Simulation summary

[r²SCAN] CaC2 (C2/m, No. 12): formation energy = -0.1 eV/atom; vs measured: CaC2 (I4/mmm): formation enthalpy -62.7 kJ/mol, or -0.217 eV/atom (298 K)
[r2SCAN+U] Sr3(VO)2(AsO4)4 (P1, No. 1): formation energy = -2.2 eV/atom
[HSE06] AgAuSe (Imma, No. 74): formation energy = -0.1 eV/atom
[r²SCAN] Y9Cu (P4/mmm, No. 123): formation energy = 0.0 eV/atom